At the HSE06 hybrid DFT level, hydrogen interstitial (H_i) in amorphous In2O3 (N = 180 atoms, sample 1, E_F − E_CBM = 0, with respect to ½H2) (remark: a learned potential made the glass; not checked against measurements; includes a lasting rearrangement of the glass) shows a formation energy of a hydroxyl with two nearby trapped electrons at the most stable site in charge state -1 of 0.50 eV.
At the HSE06 (relaxed in HSE06) level, hydrogen interstitial in low-density a-InGaZnO4 with a density of 4.75 g cm⁻³ (N = 168 atoms, sample 1, E_F − E_CBM = 0, with respect to ½H2) (remark: a learned potential made the glass; not checked against measurements) shows a formation energy at the most stable site in charge state +1 of -0.65 eV and an energy of formation at the most favourable site (charge -1, only the hydride included at -1) of 0.14 eV.
At the HISS level, oxygen vacancy in amorphous mixed Ga–Zn oxide, metal ratio Ga:Zn = 1:2 (N = 156 atoms, sample 4, E_F − E_CBM = 0, with respect to ½O2) (remark: a learned potential made the glass; not checked against measurements) shows a formation energy at the most stable site in charge state +2 of 3.82 eV and a formation energy at the most stable site in charge state 0 of 3.24 eV.
At the HSE06 (relaxed in HSE06) level, interstitial H in amorphous In-Ga-Zn oxide (In:Ga:Zn = 4:1:1) (174-atom sample no. 5, Fermi level at the conduction band minimum, against ½H2) (remark: a learned potential made the glass; not checked against measurements; corrected for the glass's own relaxation) shows a formation energy at the most stable site in charge state +1 of -1.23 eV.
According to HSE06 hybrid DFT, interstitial H in amorphous In-Ga-Zn oxide (In:Ga:Zn = 2:3:1) (174-atom sample no. 3, Fermi level at the conduction band minimum, against ½H2) (remark: a learned potential made the glass; not checked against measurements; the trap may ionise in a larger cell) has a formation energy of a hydroxyl with two nearby trapped electrons at the most stable site in charge state -1 of -0.08 eV.
According to DD-PBE0, O-site vacancy in amorphous quaternary In–Ga–Zn–O, In:Ga:Zn = 1:2:1 (N = 171 atoms, sample 6, E_F − E_CBM = 0, with respect to ½O2) (remark: a learned potential made the glass; not checked against measurements) has a formation energy at the most stable site in charge state +2 of 3.37 eV and a formation energy at the most stable site in charge state 0 of 2.52 eV.
According to HISS, interstitial H in amorphous In-Zn oxide (In:Zn = 1:2) (156-atom sample no. 2, Fermi level at the conduction band minimum, against ½H2) (remark: a learned potential made the glass; not checked against measurements) has an energy of formation at the most favourable site (charge -1, only the hydride included at -1) of 0.43 eV and a formation energy of a hydroxyl with two nearby trapped electrons at the most stable site in charge state -1 of -0.08 eV.
At the HISS level, an O vacancy in amorphous In-Ga oxide (In:Ga = 1:1) (180-atom sample no. 3, Fermi level at the conduction band minimum, against ½O2) (remark: a learned potential made the glass; not checked against measurements) shows a formation energy at the most stable site in charge state 0 of 2.86 eV.
At the r2SCAN meta-GGA level, hydrogen interstitial (H_i) in amorphous Ga-Zn oxide with Ga:Zn = 2:1 (N = 168 atoms, sample 5, E_F − E_CBM = 0, with respect to ½H2) (remark: a learned potential made the glass; not checked against measurements) shows a formation energy at the most stable site in charge state +1 of -0.37 eV and an energy of formation at the most favourable site (charge -1, only the hydride included at -1) of -0.44 eV.
At the HSE06 hybrid DFT level, O-site vacancy in amorphous quaternary In–Ga–Zn–O, In:Ga:Zn = 3:2:1 (N = 174 atoms, sample 3, E_F − E_CBM = 0, with respect to ½O2) (remark: a learned potential made the glass; not checked against measurements) shows a formation energy at the most stable site in charge state +2 of 1.93 eV and a formation energy at the most stable site in charge state 0 of 2.64 eV.
According to HSE06 (relaxed in HSE06), O-site vacancy in amorphous quaternary In–Ga–Zn–O, In:Ga:Zn = 1:4:1 (N = 174 atoms, sample 2, E_F − E_CBM = 0, with respect to ½O2) (remark: a learned potential made the glass; not checked against measurements) has a formation energy at the most stable site in charge state +2 of 3.05 eV and a formation energy at the most stable site in charge state 0 of 2.68 eV.
At the HISS level, interstitial H in amorphous In-Ga-Zn oxide (In:Ga:Zn = 1:3:6) (154-atom sample no. 2, Fermi level at the conduction band minimum, against ½H2) (remark: a learned potential made the glass; not checked against measurements) shows a formation energy at the most stable site in charge state +1 of -0.52 eV, an energy of formation at the most favourable site (charge -1, only the hydride included at -1) of -0.09 eV and a formation energy of a hydroxyl with two nearby trapped electrons at the most stable site in charge state -1 of -0.49 eV.